Within r2SCAN+rVV10, non-crystalline Te53Ge39Sn8 (remark: a learned potential made the glass; this method failed its lab check; its conductivities tend to be low) is found to have a κ_AF(100 K) of 0.152 W/m-K, a κ_AF(150 K) of 0.158 W/m-K, a κ_AF(200 K) of 0.161 W/m-K, a κ_AF(250 K) of 0.162 W/m-K, a κ_AF(400 K) of 0.163 W/m-K and a κ_AF(500 K) of 0.164 W/m-K.
Within r2SCAN+rVV10, non-crystalline In0.73Zn0.27O1.365 (remark: a learned potential made the glass) is found to have a Cahill–Pohl κ_min at room temperature of 0.87 W/m-K, a high-temperature k_min from the Cahill model of 0.96 W/m-K, a longitudinal sound velocity v_l of 4.87 km s⁻¹ and a shear wave speed of 2.38 km s⁻¹.